Calculated properties

| Formula | Case | Theory | Remark | Spin multiplicity of the lowest electronic state |
|---|---|---|---|---|
| gaseous Cu(OH)(Me-amd)⁺ | cation of: (N,N'-dimethylacetamidinato)(hydroxo)copper | ωB97M-V//ωB97X-D3(BJ) | a ground state's spin is unsure | 3 |